First-principles data

- tetragonal Rb₂BrF [No. 123]: PET-OMAD-S (machine-learned potential) (remark: doubtful: the cell and its end members may not have kept one structure) E_mix (ref. RbF and RbBr, both Fm3̄m) 148.7 meV per atom
- cubic Rb₄Br₃F [No. 221]: revPBE (remark: doubtful: the cell and its end members may not have kept one structure) E_mix (ref. RbF and RbBr, both Fm3̄m) 93.42 meV per atom